Calculated properties

compound & space group & theory & formation energy [eV/atom] \\
\hline
Cu2Ga2SeS3 & C2 & PET-OMat-S (machine-learned potential) & -0.55 \\